When TaYON2 in #1 is calculated with r²SCAN, the distance to the next valence band is 0.03 eV. We ran r²SCAN on MoZrMgO6 in #102 and found that its distance to the next valence band is 0.24 eV. We ran r²SCAN on Ga2RaSiS6 in #1 and found that its distance to the next valence band is 0.13 eV. When V5CdTl4O15Cl in #75 is calculated with r²SCAN, the distance to the next valence band is 0.00 eV. When Cs4Sr3Br10 in I4/mmm is calculated with r²SCAN+rVV10, the distance to the next valence band is 0.00 eV. We ran r²SCAN+rVV10 on Tl2ZnBr8 in C2/m and found that its distance to the next valence band is 0.00 eV. We ran r²SCAN+rVV10 on AuCs6Cl5 in #12 and found that its distance to the next valence band is 0.86 eV. When HgAsBr in #11 is calculated with r²SCAN+rVV10, the distance to the next valence band is 0.94 eV. When Rb2Li3Cl5 in Immm is calculated with r²SCAN, the distance to the next valence band is 0.11 eV. We ran r²SCAN+rVV10 on Cs2GeBr5F in I4mm and found that its distance to the next valence band is 0.16 eV. When TaAuF6 in #148 is calculated with r²SCAN, the distance to the next valence band is 0.00 eV. We ran r²SCAN on Cd3KRbO4 in #8 and found that its distance to the next valence band is 0.05 eV.